{"compound": "YPd9Bi2", "space_group": "P4/mmm, No. 123", "method": "r²SCAN", "Vzz at the Y nucleus [×10²¹ V/m²]": 1.79, "Y-site field-gradient asymmetry parameter": 0.00, "Vzz at the Bi nucleus [×10²¹ V/m²]": 6.27, "Bi-site field-gradient asymmetry parameter": 0.00, "absolute value of the nuclear quadrupole coupling constant of bismuth [MHz]": 64.0, "max. NQR freq. (Bi) [MHz]": 10.7}
{"compound": "Ta3Pd2Pt2", "space_group": "Cmmm", "method": "r²SCAN", "Vzz at the Pd nucleus [×10²¹ V/m²]": -5.24, "Pd-site field-gradient asymmetry parameter": 0.03, "absolute value of the nuclear quadrupole coupling constant of palladium [MHz]": 83.6, "max. NQR freq. (Pd) [MHz]": 25.1}
{"compound": "SrIn4Se7", "space_group": "Pmn2_1, No. 31", "method": "r²SCAN+rVV10", "Vzz at the Sr nucleus [×10²¹ V/m²]": -4.02, "Sr-site field-gradient asymmetry parameter": 0.37, "absolute value of the nuclear quadrupole coupling constant of strontium [MHz]": 29.6, "max. NQR freq. (Sr) [MHz]": 4.88}
{"compound": "Ba2Sr8Ir", "space_group": "C2/m", "method": "r²SCAN", "Vzz at the Ba nucleus [×10²¹ V/m²]": -1.15, "Ba-site field-gradient asymmetry parameter": 0.59, "absolute value of the nuclear quadrupole coupling constant of barium [MHz]": 6.54, "max. NQR freq. (Ba) [MHz]": 3.45}
{"compound": "Tb(CH3ON)2(HCO2)3", "space_group": "C2, No. 5", "method": "r²SCAN", "Vzz at the N nucleus [×10²¹ V/m²]": -5.34, "N-site field-gradient asymmetry parameter": 0.25, "absolute value of the nuclear quadrupole coupling constant of nitrogen [MHz]": 2.64, "max. NQR freq. (N) [MHz]": 2.14}
{"compound": "Sr3Pd4Al4", "space_group": "Immm, No. 71", "method": "r²SCAN", "Vzz at the Al nucleus [×10²¹ V/m²]": 1.09, "Al-site field-gradient asymmetry parameter": 0.69, "absolute value of the nuclear quadrupole coupling constant of aluminum [MHz]": 3.86, "max. NQR freq. (Al) [MHz]": 1.08}
{"compound": "Y8Ge5Te", "space_group": "I-4", "method": "r²SCAN", "Vzz at the Te nucleus [×10²¹ V/m²]": 8.40, "Te-site field-gradient asymmetry parameter": 0.00}
{"compound": "AgGe2AsS6", "space_group": "C2/c, No. 15", "method": "r²SCAN", "Vzz at the As nucleus [×10²¹ V/m²]": -12.5, "As-site field-gradient asymmetry parameter": 0.25, "absolute value of the nuclear quadrupole coupling constant of arsenic [MHz]": 94.1, "max. NQR freq. (As) [MHz]": 47.6}
{"compound": "Fr3MnH6", "space_group": "Fm-3m, No. 225", "method": "r²SCAN", "Vzz at the Mn nucleus [×10²¹ V/m²]": 0.00, "Vzz at the H nucleus [×10²¹ V/m²]": 0.60, "H-site field-gradient asymmetry parameter": 0.00, "absolute value of the nuclear quadrupole coupling constant of hydrogen [MHz]": 0.041, "max. NQR freq. (H) [MHz]": 0.031}
{"compound": "NbAu4Zn", "space_group": "P4/mmm, No. 123", "method": "r²SCAN", "Vzz at the Nb nucleus [×10²¹ V/m²]": 4.24, "Nb-site field-gradient asymmetry parameter": 0.00, "absolute value of the nuclear quadrupole coupling constant of niobium [MHz]": 32.8, "max. NQR freq. (Nb) [MHz]": 5.47, "Vzz at the Zn nucleus [×10²¹ V/m²]": -0.71, "Zn-site field-gradient asymmetry parameter": 0.00}
{"compound": "MgTiO3", "space_group": "P-1, No. 2", "method": "r²SCAN", "Vzz at the Mg nucleus [×10²¹ V/m²]": -1.15, "Mg-site field-gradient asymmetry parameter": 0.88, "absolute value of the nuclear quadrupole coupling constant of magnesium [MHz]": 5.56, "max. NQR freq. (Mg) [MHz]": 1.50, "Vzz at the Ti nucleus [×10²¹ V/m²]": 3.30, "Ti-site field-gradient asymmetry parameter": 0.73}
{"compound": "Ba6NiPtAu2", "space_group": "R3", "method": "r²SCAN", "Vzz at the Ni nucleus [×10²¹ V/m²]": 0.43, "Ni-site field-gradient asymmetry parameter": 0.00, "absolute value of the nuclear quadrupole coupling constant of nickel [MHz]": 1.67, "max. NQR freq. (Ni) [MHz]": 0.835}
{"compound": "Zn3In2Te6", "space_group": "R3, No. 146", "method": "r²SCAN+rVV10", "Vzz at the Zn nucleus [×10²¹ V/m²]": -3.47, "Zn-site field-gradient asymmetry parameter": 0.47, "absolute value of the nuclear quadrupole coupling constant of zinc [MHz]": 10.2, "max. NQR freq. (Zn) [MHz]": 2.95}
{"compound": "Ca2MnIr3", "space_group": "R-3m, No. 166", "method": "r²SCAN", "Vzz at the Ca nucleus [×10²¹ V/m²]": -0.54, "Ca-site field-gradient asymmetry parameter": 0.11, "absolute value of the nuclear quadrupole coupling constant of calcium [MHz]": 0.530, "max. NQR freq. (Ca) [MHz]": 0.113, "Vzz at the Mn nucleus [×10²¹ V/m²]": -7.76, "Mn-site field-gradient asymmetry parameter": 0.14}
{"compound": "LiBaCuAs2", "space_group": "I-4m2, No. 119", "method": "r²SCAN", "Vzz at the Li nucleus [×10²¹ V/m²]": 0.00, "Vzz at the Ba nucleus [×10²¹ V/m²]": 3.28, "Ba-site field-gradient asymmetry parameter": 0.00, "absolute value of the nuclear quadrupole coupling constant of barium [MHz]": 18.7, "max. NQR freq. (Ba) [MHz]": 9.34, "Vzz at the Cu nucleus [×10²¹ V/m²]": 0.48}
{"compound": "Ca2Pt2Cu", "space_group": "C2/c", "method": "r²SCAN", "Vzz at the Ca nucleus [×10²¹ V/m²]": 2.98, "Ca-site field-gradient asymmetry parameter": 0.59, "absolute value of the nuclear quadrupole coupling constant of calcium [MHz]": 2.94, "max. NQR freq. (Ca) [MHz]": 0.608, "Vzz at the Cu nucleus [×10²¹ V/m²]": -4.34, "Cu-site field-gradient asymmetry parameter": 0.50}
{"compound": "Pd4PtAg", "space_group": "Fddd", "method": "r²SCAN", "Vzz at the Ag nucleus [×10²¹ V/m²]": -1.84, "Ag-site field-gradient asymmetry parameter": 0.19}
{"compound": "LaCuSi3", "space_group": "I4mm, No. 107", "method": "r²SCAN", "Vzz at the La nucleus [×10²¹ V/m²]": -1.15, "La-site field-gradient asymmetry parameter": 0.00, "absolute value of the nuclear quadrupole coupling constant of lanthanum [MHz]": 5.72, "max. NQR freq. (La) [MHz]": 1.23, "Vzz at the Cu nucleus [×10²¹ V/m²]": -0.74, "Cu-site field-gradient asymmetry parameter": 0.00}
{"compound": "PdZn", "space_group": "C2/m, No. 12", "method": "r²SCAN", "Vzz at the Pd nucleus [×10²¹ V/m²]": 4.96, "Pd-site field-gradient asymmetry parameter": 0.05, "absolute value of the nuclear quadrupole coupling constant of palladium [MHz]": 79.2, "max. NQR freq. (Pd) [MHz]": 23.8, "Vzz at the Zn nucleus [×10²¹ V/m²]": -2.76, "Zn-site field-gradient asymmetry parameter": 0.16}
{"compound": "C16H11Cl2NOS", "space_group": "P-1", "method": "r²SCAN+rVV10", "Vzz at the O nucleus [×10²¹ V/m²]": -14.5, "O-site field-gradient asymmetry parameter": 0.35, "absolute value of the nuclear quadrupole coupling constant of oxygen [MHz]": 8.96, "max. NQR freq. (O) [MHz]": 2.63, "Vzz at the N nucleus [×10²¹ V/m²]": -6.74, "N-site field-gradient asymmetry parameter": 0.53}
{"compound": "BiScOsO6", "space_group": "P-31c, No. 163", "method": "r²SCAN", "Vzz at the Bi nucleus [×10²¹ V/m²]": -6.68, "Bi-site field-gradient asymmetry parameter": 0.00, "absolute value of the nuclear quadrupole coupling constant of bismuth [MHz]": 68.1, "max. NQR freq. (Bi) [MHz]": 11.4, "Vzz at the Sc nucleus [×10²¹ V/m²]": 1.52, "Sc-site field-gradient asymmetry parameter": 0.00}
{"compound": "Sc2ZrRh4Zn", "space_group": "R-3m, No. 166", "method": "r²SCAN", "Vzz at the Sc nucleus [×10²¹ V/m²]": 0.54, "Sc-site field-gradient asymmetry parameter": 0.00, "absolute value of the nuclear quadrupole coupling constant of scandium [MHz]": 2.88, "max. NQR freq. (Sc) [MHz]": 0.616, "Vzz at the Zr nucleus [×10²¹ V/m²]": 0.96, "Zr-site field-gradient asymmetry parameter": 0.00}
{"compound": "K2AuSbBr6", "space_group": "P1, No. 1", "method": "r²SCAN+rVV10", "Vzz at the Sb nucleus [×10²¹ V/m²]": 3.32, "Sb-site field-gradient asymmetry parameter": 0.11, "absolute value of the nuclear quadrupole coupling constant of antimony [MHz]": 43.5, "max. NQR freq. (Sb) [MHz]": 13.0}
{"compound": "Tl3AsO4", "space_group": "P6_3, No. 173", "method": "r²SCAN", "Vzz at the Tl nucleus [×10²¹ V/m²]": -15.4, "Tl-site field-gradient asymmetry parameter": 0.09, "Vzz at the As nucleus [×10²¹ V/m²]": 2.52, "As-site field-gradient asymmetry parameter": 0.00, "absolute value of the nuclear quadrupole coupling constant of arsenic [MHz]": 18.9, "max. NQR freq. (As) [MHz]": 9.46}